Computed values

1. Ti4Cr2Ge5 [Ibam]: r2SCAN maximum on-site magnetic moment 2.41 μ_B, spontaneous magnetization 0.00 T, modulus of the electron spin polarization P(EF) 0.00 %, lowest energy among non-FM spin configurations, referenced to FM -148 meV per magnetic atom
2. Ba₄FeNbO₈ (100) [#65]: r²SCAN+U E_vac − E_VBM 3.00 eV
3. Ti₃SnO (130) [#63]: r2SCAN work function φ 3.93 eV
4. Na₃Ni₂O₅ [#2]: r²SCAN+U magnetic moment per atom 0.00 μ_B/atom
5. Sc2IrO6 [P321]: HSE06 calculated direct band gap 2.07 eV, density 6.00 g/cc, ΔE vs. competing phases 72 meV atom⁻¹
6. MnFeGa [#62]: r2SCAN bulk elastic modulus 126 GPa
7. MgV₃O₈ [#12]: r²SCAN+U V/N 11.9 A^3/atom
8. P (elemental phosphorus) [#12], (010) surface: r²SCAN+rVV10 surface energy γ 0.14 J/m2
9. ordered Hg₀.₅Zn₀.₅Se (01-15) [#160]: r²SCAN+rVV10 (remark: may be polar) surface energy γ 0.48 J/m2
10. CaV₂O₅ [#59]: r²SCAN+U density 3.69 g/cc
11. ordered Hf₀.₅Zr₀.₅O₂ (1-11) [#2]: r²SCAN+rVV10 surface energy γ 1.42 J/m2
12. GaSiO₃ [#162]: the RPA on the volume (on r²SCAN's orbitals) volume in the random-phase approximation 11.44 A^3/atom
13. Hf₆NiGa₂ (11-21) [#189], spin-restricted: r2SCAN surface energy γ 1.96 J/m2
14. Mg₁₄InBi [#187]: r2SCAN bulk elastic modulus 42 GPa
15. CoInGe [Pnma]: r2SCAN density 8.35 g/cc, ΔE vs. competing phases 116 meV atom⁻¹, cohesive energy Ec 3.62 eV atom⁻¹, D(EF) 0.57 per eV per atom
16. FeSiB [#63]: r2SCAN E_form 0.06 eV atom⁻¹
17. PtIn (51-1) [#12]: r2SCAN work function φ 4.58 eV
18. TiCoBi (210) [#216], spin-restricted: r2SCAN surface energy γ 1.72 J/m2
19. HfMnAl [#38]: r2SCAN magnetic moment per atom 0.34 μ_B/atom
20. Tl₂LaBr₅ [#62]: HSE06 calculated direct band gap 4.04 eV, calculated Eg (with SOC) 3.69 eV
21. V₁₂FeGe₃ (001) [#47]: r2SCAN surface energy γ 2.35 J/m2
22. Sr₅Ga₆O₁₄ [#14]: r2SCAN magnetic moment per atom 0.00 μ_B/atom
23. Cd₂ZnTe₂Se [#36]: r2SCAN E_form -0.63 eV atom⁻¹
24. Sc₅Ti₃N₈ [#166]: r2SCAN V/N 10.5 A^3/atom